We ran LDA on an isolated sheet of orthorhombic AsO2 [Pnma, #62] (1 layer) and found that its VBM depth below vacuum is 8.5 eV.